Calculated properties

With band alignment in G0W0 (on r2SCAN's bands), we obtain for the (0001) Tl2TiTeO6 surface in R3 an IP (G0W0, most stable surface) of 5.79 eV and an EA (G0W0) of 2.78 eV.